Computed values

In₃AlGa₂P₃Sb₃ [P31m] by DFT (r2SCAN) => direction-averaged hole mass mh (harmonic mean) 0.148 m_0, GH 33.25 GPa, isotropic Young's modulus in the Voigt–Reuss–Hill (VRH) scheme 84.28 GPa, stiffness matrix element C11 109.5 GPa, stiffness matrix element C12 40.53 GPa
Sr4CaS5 [I4/mmm] by DFT (LDA) => direction-averaged hole mass mh (harmonic mean) 0.478 m_0
MnPdPtO₆ [P3̄1c] by r2SCAN+rVV10 => direction-averaged hole mass mh (harmonic mean) 2.792 m_0, largest local magnetic moment (spin contribution) 2.915 μ_B, energy per atom referenced to the P312 atomic arrangement -0.359 meV per atom
CaIn2PbCl6 [R3] by DFT (r2SCAN) => direction-averaged hole mass mh (harmonic mean) 2.630 m_0
hexagonal WO₃ [P6/mmm], -1% biaxial strain in the (11-20) plane by DFT (LDA) (remark: doubtful) => direction-averaged hole mass mh (harmonic mean) 1.709 m_0
CdAl₂O₄ [Imma] by DFT (LDA) => direction-averaged hole mass mh (harmonic mean) 1.083 m_0
pseudobrookite-type Al₂TiO₅, +2.4% biaxial strain in the (001) plane, other dimensions held by DFT (PBEsol) => direction-averaged hole mass mh (harmonic mean) 0.983 m_0, strain energy 15.96 meV per atom, average in-plane stress (tensile positive) 10.32 GPa
CF₄ [Cmc2₁], at 1 GPa by PBEsol+D3 (remark: doubtful) => direction-averaged hole mass mh (harmonic mean) 5.601 m_0